According to r2SCAN+rVV10 on rev-vdW-DF2 geometries, an ordered monolayer of the carboxylic acid C12H25NO2 (R-COOH → RCOO* + ½ H2, R = 11-aminoundecyl) on adsorbate-free Ni(111) surface (packing density 4.81 molecules/nm², 1 per supercell) (remark: not checked against measurements; uncertain by about 0.2 μB) has a change in the ferromagnetic slab's spin moment on coating of 0.0 μB per molecule.

At the r2SCAN+rVV10 on rev-vdW-DF2 geometries level, an ordered monolayer of the carboxylic acid C12H25NO2 (R-COOH → RCOO* + ½ H2, R = 11-aminoundecyl) on adsorbate-free Co(0001) surface (packing density 3.81 molecules/nm², 1 per supercell) (remark: not checked against measurements; uncertain by about 0.2 μB) shows a change in the ferromagnetic slab's spin moment on coating of 0.3 μB per molecule.